Computed values

crystal, symmetry, system, functional, remark, result
AtLaO, -, "S on the O site (SO) in a sheet, substitution level 1/8", HSE12, -, electron affinity 2.21 eV
Mo4STe7, "P1, #1", -, r2SCAN+rVV10, -, calculated widest gap near the Fermi level 0.642 eV; calculated gap between filled and empty levels 0.642 eV
SrInAlS4, P4/nbm, -, vdW-DF, -, formation energy -1.51 eV per atom
K2SCl4Br2, I4/m, "(101) surface, 11.3 Å film", GGA-PBEsol, -, surface energy 0.07 J/m²
Al7As4P3, "R3m, #160", "neutral Al-site vacancy (VAl) (site 5 of 7), supercell size: 42 atoms", GGA-PBEsol, "doubtful: the moment doesn't fit the electron count, so bands are partly filled on this k-mesh", net spin moment of the cell 1.198 μB; largest spin moment on one atom 0.184 μB
A15 SnTa3, -, "Cr on the Ta site (CrTa), substitution level 1/24", MS-PBEl, -, density of states within about 0.4 eV of the Fermi level 0.955 states/eV per atom
Y6ScGaN8, P2/m, "neutral N interstitial, 32-atom cell", GGA-PBEsol, -, calculated gap between filled and empty levels 0.000 eV
CaCuPdZn(11-20) surface, "R3m, #160", d_slab = 8.5 Å, r2SCAN+D3(BJ), -, calculated band gap 0.00 eV